DFT results

Task: estimate the HSE06 result for substitutional Fe on the Ga site neighboring substitutional B on the Ga site in gallium mononitride (charge 0, spin 5/2, about C1 symmetry, nucleus: Ga with 4 N at 1.95 to 1.96 Å, 3.21 Å from the atom with the most spin) (remark: the isotropic part lacks core polarization).
Answer: gallium-69 hyperfine parameter along the principal axis of weakest coupling 4.76 MHz, gallium-69 hyperfine parameter along the principal axis of second-strongest coupling 5.45 MHz and principal value of A(⁶⁹Ga) with the greatest magnitude 7.97 MHz